[HSE06] Sc₆InN₇ (I4/mmm): formation energy from the elements = -1.7 eV per atom